When the (101) surface of Ni3InAl2 (space group P4/mmm) (11.1 Å film) is calculated with LDA, the density of states within about 0.2 eV of the Fermi level is 0.500 states/eV per atom. When tetragonal LiUN2 (0 0 1) (space group I41/amd, no. 141) (t_film = 5.5 Å) is calculated with PBEsol, the magnetic moment is 0.2 μB/atom. When Hf substituting for Zr in ZrSnSe4 (space group Cmc21) (1 in 6) is calculated with DD-r²SCANH, the calculated widest gap near the Fermi level is 1.254 eV and the calculated gap between filled and empty levels is 1.254 eV. When a lutetium substitutional on hafnium (Lu(Hf)) (site 4 of 4) in trigonal Hf4ZrS2Se8 (space group P3m1, no. 156) (1/12 substitution) is calculated with HSE06+D3(BJ) (remark: doubtful: the k-mesh, or the interpolation on it, may be too coarse), the calculated widest gap near the Fermi level is 0.578 eV. When a nickel substitutional on palladium (Ni(Pd)) in rhombohedral MgSc4PdCu2 (space group R-3m, no. 166) (1/4 substitution) is calculated with r2SCAN, the substitution energy is 0.9 eV. We ran vdW-DF2 on rhombohedral Ag5Cu3 (space group R-3m, no. 166) and found that its calculated band gap is 0.0 eV. When a neutral indium-on-gallium antisite defect (In(Ga)) (6-fold site) in monoclinic Sc3In3Ga2N8 (space group Cm, no. 8) (periodic cell with 48 atoms) is calculated with DD-RSH-CAM, the calculated widest gap near the Fermi level is 2.388 eV and the calculated gap between filled and empty levels is 2.388 eV. When a neutral mercury self-interstitial (Hg(i)) in monoclinic MgHgSe2 (space group P21/m, no. 11) (32-atom supercell, referenced to the pure elements) is calculated with r2SCAN, the formation energy is 2.1 eV.